amorphous SiO2 surface model (OH coverage = 4.1 nm⁻²), band of the O-H stretch of hydrogen-bonded OH bonded to Si (the lower in wavenumber of 2 such; one mode per cell) at the reacting site before the step O-H* + O-SiCl3* → (O)2SiCl2* + HCl (earlier: SiCl4 binds at O-H and loses Cl as HCl), 1.5 nm² cell by r2SCAN+rVV10 (remark: such values missed their lab check in r2SCAN+rVV10; one small patch, and a learned potential made the glass) => harmonic normal-mode frequency 3490 cm-1, harmonic frequency ω of the deuterated analog (D for H) 2544 cm-1
H/Si(110) (H-capped everywhere but the reacting site), band of the Si-H stretch of SiH3 bonded to Ge (2 modes per cell) at the reacting site after the step Si2H6(g) → SiH3* + SiH3* (at two bonded surface atoms (bare Ge and bare Ge)), 1.3 nm² cell by DFT (PBEsol) (remark: the product may have lower forms) => intensity-weighted average harmonic wavenumber 2166 cm-1
β-Si3N4(0001) surface terminated with 6.0 NH2 and 6.0 NH per nm², band of the twist of NH2 bonded to Mo and Si (mixed with the wag of NH2 bonded to Mo and Si; one mode per cell) at the reacting site after the step Mo(CO)6 → Mo(CO)5* + CO, 1.5 nm² cell by r2SCAN+rVV10 (remark: such values missed their lab check in r2SCAN+rVV10; the product may have lower forms) => harmonic normal-mode frequency 1086 cm-1
hydroxylated α-Al2O3(0001), with 15.3 bridging OH per nm², band of the umbrella of SiH3 bonded to O (one mode per cell) at the reacting site after the step O-H* + SiH3(NSi2H6) → O-SiH3* + disilazane, 1.4 nm² cell by r2SCAN+rVV10 (remark: such values missed their lab check in r2SCAN+rVV10; the product may have lower forms) => harmonic normal-mode frequency 1045 cm-1, harmonic frequency ω of the deuterated analog (D for H) 766 cm-1
4H-SiC, pair made of a C self-interstitial and a Mg substitutional on Si (C_i–Mg_Si), 4H polytype, charge 0, C1 symmetry, local vibrational mode: the highest of 2, mainly a stretch of C-C by HSE06 at r2SCAN's lattice (remark: the structure may be metastable in r2SCAN) => mode frequency (harmonic) 2041 cm-1
monoclinic HfO2 (P21/c), Ti on Hf's site next to interstitial N, charge +1, C1 symmetry, local vibrational mode: the only one by RPBE at r2SCAN's lattice (remark: its lab check passed, but had no case like this) => mode frequency (harmonic) 883 cm-1